Calculated properties

Compound  Space group  Functional  Onset of direct absorption at 1 per μm [eV]  Calculated onset above band gap [eV]  Onset of direct absorption at 10 per μm [eV]  Direct absorption at 589 nm [per μm]  Efficiency of an ideal solar cell 0.5 μm thick by direct absorption [%]
CsBCl4  P4_2/nmc  r²SCAN+rVV10 shifted to the HSE06 gap  7.45  0.69  8.12  0.00  0.0
KMgVCl6  C2/c  r²SCAN+U+rVV10 shifted to the HSE06 gap  3.09  0.09  4.62  0.00  1.4